amorphous mixed oxide of indium, gallium and zinc in the atomic proportions 10:1:1, O atom (bonded to 2 In and 1 Ga; 3.06 Å from the defect) at interstitial H (charge -1; as a hydroxyl; nearest metals In at 2.6 Å, Ga at 2.7 Å, In at 2.7 Å, In at 2.7 Å and In at 2.8 Å) | LAK on r2SCAN geometries (remark: such values missed their lab check; a learned potential made the glass; it may ionize in a larger cell; metals trap two of the electrons, and in HSE06 such forms are almost never as stable as charge +1) | ¹⁷O C_Q -3.31 MHz
bare NiAl (110) substrate, surface Al atom (bonded to 6 Ni and 4 Al, and to Ni of the adsorbate; level with the adsorbate-free surface's top heavy atom; one of 2 alike) beside intact adsorbed Ni(CO)4, surface concentration Γ = 1.08 nm⁻² | r2SCAN ΔSCF on r2SCAN+rVV10 geometries (remark: its lab check passed, but had no case like this; partly dissociated, with a bond stretched by over 18%; its calibration, in a metal, may not carry over; at best metastable, as a reacted form is lower) | binding energy of the Al 2p3/2 photoemission line (zero at the Fermi level, calibrated using one measured line) 72.59 eV
magnesium oxide, zirconium at the magnesium position, q = +2, without phonon-carrier scattering | r2SCAN + T-matrix and Boltzmann transport (remark: this method missed its lab check on dopants that give free carriers; the defect's scattering is probably a little low) | κ_ph (T = 300 K, n_def = 1 × 10¹⁷ cm⁻³) 53.8 W m⁻¹ K⁻¹ | phononic thermal conductivity at 300 K with 1 × 10¹⁸ defects per cubic centimeter 53.5 W m⁻¹ K⁻¹ | phonon thermal conductivity at 300 K and a defect density of 1 × 10¹⁹ cm⁻³ 51.2 W m⁻¹ K⁻¹ | lattice thermal conductivity at 300 K for a defect concentration of 1 × 10²⁰ cm⁻³ 39.4 W m⁻¹ K⁻¹ | phononic thermal conductivity at 300 K with 1 × 10²¹ defects per cubic centimetre 19.1 W m⁻¹ K⁻¹
oxygen vacancy near the a-Al2O3/a-InGa3Zn2O8 interface, site in the amorphous InGa3Zn2O8 film, 2.4 Å off interface 1, bonds to 2 gallium and 2 zinc | HISS (remark: one site in one model; a metastable level in HSE06; the glass itself may hold the carrier; includes a wider rearrangement of the stack; not converged with the cell's size; the same calculation in HSE06 missed its lab check) | trap energy E_T − E_V for the +1/0 transition, with respect to the a-InGa3Zn2O8 valence band 3.21 eV